Calculated properties

| Crystal | Symmetry | Method | Result |
|---|---|---|---|
| tetragonal Cs4RhO5 | I4 | r2SCAN | average Bader volume of Cs 34.0 Å³; average Bader volume of Rh 12.6 Å³; average Bader volume of O 16.2 Å³ |
| rhombohedral Sc4CoRh2Ga | R-3m | r2SCAN | average Bader volume of Sc 10.7 Å³; average Bader volume of Co 19.5 Å³; average Bader volume of Rh 25.8 Å³; average Bader volume of Ga 21.9 Å³ |
| orthorhombic La2CoRhGe4 | Amm2 | r2SCAN | average Bader volume of La 21.8 Å³; average Bader volume of Co 14.6 Å³; average Bader volume of Rh 20.0 Å³; average Bader volume of Ge 20.5 Å³ |
| tetragonal TaMn3Rh4 | P4/mmm | r2SCAN | average Bader volume of Ta 12.7 Å³; average Bader volume of Mn 10.7 Å³; average Bader volume of Rh 17.9 Å³ |
| orthorhombic K2YNb5O15 | Cmmm | r2SCAN | average Bader volume of K 19.1 Å³; average Bader volume of Y 12.0 Å³; average Bader volume of Nb 9.0 Å³; average Bader volume of O 14.2 Å³ |
| Sr2TiSnO6 | C2/m | r2SCAN | average Bader volume of Sr 15.8 Å³; average Bader volume of Ti 6.7 Å³; average Bader volume of Sn 9.4 Å³; average Bader volume of O 13.0 Å³ |
| monoclinic Sr13Al6Ge8O | C2/m | r2SCAN | average Bader volume of Sr 21.6 Å³; average Bader volume of Al 21.0 Å³; average Bader volume of Ge 46.9 Å³; average Bader volume of O 16.8 Å³ |
| Cr4P3 | C2/m | r2SCAN | average Bader volume of Cr 10.3 Å³; average Bader volume of P 18.5 Å³ |